{"compound": "GeP2Zn", "space_group": "P-4m2, no. 115", "experiment": "GeP2Zn (I-42d): band gap 2.2 eV", "method": "r²SCAN", "computed band gap E_g [eV]": 0.45}